Simulation summary

- In2CoAu3Sn3 (P3m1): hybrid DFT (HSE06) (remark: not the ground state) density of states within about 0.2 eV of the Fermi energy 0.283 states/eV per atom, spin polarization near the Fermi level -8.13 %, maximum atom-resolved spin moment 2.568 μB
- Ti7Te (Fm-3m), 12 GPa: PBEsol+SOC density of states within about 0.2 eV of the Fermi energy 1.257 states/eV per atom